| crystal | symmetry | case | theory | result | experimental value |
|---|---|---|---|---|---|
| rock-salt barium monoselenide | Fm-3m | -1% (001) biaxial strain | PBEsol on HSE06 bands + spin-orbit coupling | mean mobility of electrons over crystal directions at 300 K 43.02 cm² V⁻¹ s⁻¹; average electron mobility μe parallel to the strain plane at 300 K 43.00 cm² V⁻¹ s⁻¹; electron mobility perpendicular to the strained plane at 300 K 43.07 cm² V⁻¹ s⁻¹ | - |
| rutile tin(IV) oxide | P42/mnm | - | GGA-PBEsol | elastic modulus C44 88.27 GPa; Poisson's ratio (Voigt–Reuss–Hill average) 0.301 | C44 103.1 GPa (cassiterite (rutile structure), 298 K), Poisson's ratio 0.291 (polycrystal, 293 K) |
| BeZn2S3 (beryllium zinc sulfide) | P3m1 | - | PET-OMAD-S (machine-learned potential) | elastic modulus C44 34.79 GPa; Poisson's ratio (Voigt–Reuss–Hill average) 0.292; longitudinal acoustic velocity (polycrystalline average) 5.981 km s⁻¹; polycrystalline shear wave velocity 3.243 km s⁻¹; Debye temperature ΘD from the average sound velocity 414.7 K | - |
| lanthanum yttriate | P3m1 | under 3 GPa pressure | GGA-PBEsol | ΔV/V0 -2.216 % | - |